Simulation summary

## Σ3 (111)[1-10] symmetric tilt grain boundary in CsCl-type NiAl
DFT (PBEsol) results
remark: not checked against measurements
grain boundary energy: 0.748 J/m²

## rutile SnO$_2$ STGB with boundary plane (302) and tilt axis [010]
DFT (PBEsol) results
remark: not checked against measurements; a lower structure may exist
grain boundary energy: 1.656 J/m²

## the asymmetric 44° grain boundary (0 1 -3)/(0 2 -1) in MnP-type NiSi
RPBE results
remark: not checked against measurements
grain boundary energy: 0.81 J/m²

## the Σ99 (771)[1-10] symmetric tilt grain boundary in rock-salt TiN
r2SCAN meta-GGA results
remark: not checked against measurements; a lower structure may exist
grain boundary energy: 1.861 J/m²
excess volume per area: 0.35 Å